| Crystal | Space group | Method | Result |
|---|---|---|---|
| hexagonal In3 Mg3 Ni1 Pd2 | No. 189 | r2SCAN meta-GGA | ε2 at 0.5 eV excluding the intraband (Drude) term 88; ε2 at 0.75 eV excluding the intraband (Drude) term 54; ε2 at 1 eV excluding the intraband (Drude) term 37; ε2 at 1.25 eV excluding the intraband (Drude) term 31; ε2 at 1.5 eV excluding the intraband (Drude) term 25; ε2 at 2 eV excluding the intraband (Drude) term 14 |
| orthorhombic Ca1 Ga6 Y1 | No. 25 | r2SCAN meta-GGA | density of states at the Fermi level 0.34 per eV per atom |